DFT results

formula & symmetry & system & method & formation energy [eV] \\
\hline
La$_3$NiPt$_2$Zn$_3$ & P-62m, No. 189 & $\mathrm{Pt_{i}}^{×}$ defect, 27-atom cell, from the pure elements & MACE-MPA-0 (machine-learned potential) & -0.43 \\